First-principles data

LaRu₂GeP (I4mm, tetragonal) by r2SCAN => bare conduction-electron plasma energy E_p 3.94 eV, smallest principal value of unscreened ħω_p 3.15 eV, lowest-energy plasmon 15.85 eV, fraction of incident sunlight absorbed by an opaque specimen 52 %, luminous transmittance T_lum for a 10 nm thin film 27 %, width of the hyperbolic region 0.00 eV
CaNb(PO₄)₂ (C2/m, monoclinic) by r2SCAN => electron effective mass m* 6.60 m0
YPtSn (Pnma, orthorhombic) by r2SCAN => ρλ product along the least favorable axis 26.6 ×10⁻¹⁶ Ω m²
UMoC₂ (Pnma, orthorhombic) by r2SCAN => absorptive part of the interband relative permittivity at 0.5 eV 59, absorptive part of the interband relative permittivity at 0.75 eV 46, absorptive part of the interband relative permittivity at 1 eV 37, absorptive part of the interband relative permittivity at 1.25 eV 29, absorptive part of the interband relative permittivity at 1.5 eV 25, absorptive part of the interband relative permittivity at 2 eV 19
TlSn2SbO8 (Cmmm) by HSE06 => computed minimum direct band gap 2.06 eV, computed energy gap including spin-orbit interaction 1.71 eV, computed E_g^dir (with SOC) 2.08 eV
V₃Rh₅Pd (P6₃/mcm, hexagonal) by r2SCAN => average Bader volume of V 9.2 Å³, average Bader volume of Rh 16.1 Å³, average Bader volume of Pd 15.8 Å³
Cs2NaGaF6 (R-3m) by r2SCAN => elastic stiffness C11 67.2 GPa, elastic stiffness C12 26.6 GPa, elastic stiffness C13 24.6 GPa, elastic stiffness C33 71.8 GPa, elastic stiffness C44 18.9 GPa, elastic stiffness C14 -2.4 GPa
PbCd₂F₆ (C2/m, monoclinic) by r2SCAN shifted to the HSE06 gap => n_a(589 nm) 1.60, b-axis refractive index at 589 nm 1.61, RI (λ = 589 nm, ⊥ ab plane) 1.62